With DFT (r2SCAN), we obtain for Cr_i in a-SiN:H ([H] = 20 at.%) (q = +2, ensemble mean over amorphous models, lowest-energy site in each) (remark: this method missed its lab check; the glass is a bond-switching model; the guest binds to a flaw of the glass in some cells) a nearest-neighbour distance from Cr of 1.98 angstrom.
With LAK on r2SCAN geometries, we obtain for an O atom (bonded to 3 Zn; 3.24 Å from the defect) at interstitial H (charge -1; as H on metal; nearest metals Zn at 1.6 Å, Zn at 1.7 Å, Zn at 3.2 Å, Zn at 3.2 Å and Zn at 3.2 Å) in amorphous In-Zn-O with In:Zn = 1:2 (remark: such values missed their lab check; a learned potential made the glass; usually not the lowest form at this charge) a C_Q (e²qQ/h) of ¹⁷O of 4.27 MHz.